[DFT-PBEsol] HfZrSi2O8 (Pm), on the lattice of HfZrTi2O8 (remark: doubtful): harmonic average of the effective mass of holes over crystal directions = 4.789 m₀
[r2SCAN+D3(BJ)] tetragonal AsB3P2 (I-4m2), under uniaxial strain of -0.5% in the [100] direction: harmonic average of the effective mass of holes over crystal directions = 0.248 m₀, total energy per atom referenced to zero strain = 0.441 meV/atom, uniaxial stress σ (positive in tension) = -1.931 GPa
[DFT-PBE] monoclinic GeN8Si5 (Pm), +2% uniaxial deformation along [100], cell otherwise fixed: harmonic average of the effective mass of holes over crystal directions = 1.150 m₀, uniaxial stress σ (positive in tension) = 7.175 GPa
[GFN1-xTB (tight binding)] 24R-CSi, +1% biaxial strain parallel to (0001): harmonic average of the effective mass of holes over crystal directions = 0.880 m₀, total energy per atom referenced to zero strain = 3.403 meV/atom, mean biaxial stress (tension positive) = 4.761 GPa; vs measured: unstrained CSi (4H, P63mc): hole mass 1 m_e (density-of-states)
[DFT-PBEsol] Pb3HfZr2O9 (P3m1), -1.5% biaxial strain in the (0001) plane: harmonic average of the effective mass of holes over crystal directions = 0.843 m₀, total energy per atom referenced to zero strain = 5.817 meV/atom, mean biaxial stress (tension positive) = -4.144 GPa
[DFT-PBE] orthorhombic N2OSi2 (Cmc21), +1.2% biaxial strain parallel to (010): harmonic average of the effective mass of holes over crystal directions = 2.115 m₀, total energy per atom referenced to zero strain = 3.129 meV/atom, mean biaxial stress (tension positive) = 3.499 GPa
[WC] cubic BaO3Ti (Pm-3m), under uniaxial strain of +1.5% in the [001] direction (remark: doubtful): harmonic average of the effective mass of holes over crystal directions = 1.171 m₀
[DFT (LDA)] trigonal magnesium cadmium zinc sulfide (MgCd2ZnS4) (P3m1), under uniaxial strain of +1.6% in the [11-20] direction: harmonic average of the effective mass of holes over crystal directions = 0.449 m₀
[DFT-PBEsol] hexagonal BaHfO9Si3 (P-6c2), +1.6% biaxial strain parallel to (0001) (remark: doubtful): harmonic average of the effective mass of holes over crystal directions = 2.776 m₀
[DFT-PBEsol] trigonal sodium lithium sulfide (NaLiS2) (P3m1): harmonic average of the effective mass of holes over crystal directions = 1.294 m₀
[DFT-PBEsol] Ba2Zr6BCl17 (I4/m), +1.2% biaxial strain in the (110) plane (remark: doubtful): harmonic average of the effective mass of holes over crystal directions = 2.166 m₀
[optB86b-vdW] monoclinic CGeSe4 (Cc): harmonic average of the effective mass of holes over crystal directions = 0.994 m₀
[AM05] rhombohedral Br2P2Y2Zn (R3m), at the lattice parameters of Y2CdP2Br2 (remark: doubtful: the gap is so narrow that the bands may be inverted): harmonic average of the effective mass of holes over crystal directions = 5.837 m₀
[DFT-PBE] willemite-II Si3N4 (I-43d), +2.4% uniaxial strain along [001] (remark: doubtful): harmonic average of the effective mass of holes over crystal directions = 1.374 m₀
[revPBE] trigonal sodium lithium antimonide (Na3Li3Sb2) (P3m1): harmonic average of the effective mass of holes over crystal directions = 0.345 m₀
[WC] NaAg2SbS4 (I-42m): harmonic average of the effective mass of holes over crystal directions = 0.815 m₀